DFT results

| Formula | Space group | System | Method | Lowest optical phonon at the zone centre (negative if imaginary) [cm⁻¹] |
|---|---|---|---|---|
| TiAu4 | I4/m | -0.75% uniaxial strain along [100] | GGA-PBEsol | 73.12 |